Nb2VCN2 in I4mm by SevenNet-l3i5 (machine-learned potential) => ΔHf -0.78 eV per atom
CoWP in Pnma, +1% uniaxial strain along [010] by WC => DOS near EF (about ±0.4 eV) 0.598 states/eV per atom